When Sc8IrIn2 in Immm is calculated with r2SCAN, the net spin moment μS from a spin-orbit calculation is 3.90 μB per formula unit. We ran r²SCAN+rVV10 on La5In2Te2 in Cmce and found that its net spin moment μS from a spin-orbit calculation is 2.75 μB per formula unit. We ran r²SCAN+rVV10 on hexagonal La3SbN in P63/mmc, #194 and found that its net spin moment μS from a spin-orbit calculation is 0.58 μB per formula unit. We ran r2SCAN on tetragonal Sc2Sb in I4/mmm, #139 and found that its net spin moment μS from a spin-orbit calculation is 1.41 μB per formula unit. When rhombohedral BiMn2InO6 in R3, #146 is calculated with r²SCAN+U, the net spin moment μS from a spin-orbit calculation is 8.00 μB per formula unit. When hexagonal Sr6AlSb2 in P-62m, #189 is calculated with r²SCAN+rVV10, the net spin moment μS from a spin-orbit calculation is 0.98 μB per formula unit. When monoclinic Rb3TlF7 in Cm, #8 is calculated with r2SCAN, the net spin moment μS from a spin-orbit calculation is 1.00 μB per formula unit. When hexagonal Y10Sn3Te3 in P-62m, #189 is calculated with r2SCAN, the net spin moment μS from a spin-orbit calculation is 2.98 μB per formula unit. When Ba3BiZr2O9 in P-3m1 is calculated with r2SCAN, the net spin moment μS from a spin-orbit calculation is 1.00 μB per formula unit. We ran r2SCAN on orthorhombic La3PtSi3 in Imm2, #44 and found that its net spin moment μS from a spin-orbit calculation is 0.57 μB per formula unit. When rhombohedral Cs2UNb3O12 in R-3m, #166 is calculated with r2SCAN, the net spin moment μS from a spin-orbit calculation is 0.38 μB per formula unit. When monoclinic Ba4AgSn in C2/c, #15 is calculated with r2SCAN, the net spin moment μS from a spin-orbit calculation is 0.28 μB per formula unit. We ran r2SCAN on cubic Hf2MoIr in Fm-3m, #225 and found that its net spin moment μS from a spin-orbit calculation is 0.07 μB per formula unit. When La3Ir4Sn4 in I-43m is calculated with r2SCAN, the net spin moment μS from a spin-orbit calculation is 0.95 μB per formula unit. We ran r²SCAN+U on Sr5Pu3O12 in Amm2 and found that its net spin moment μS from a spin-orbit calculation is 9.58 μB per formula unit. We ran r²SCAN+rVV10 on orthorhombic Y5Al2Sb2 in Cmce, #64 and found that its net spin moment μS from a spin-orbit calculation is 0.86 μB per formula unit.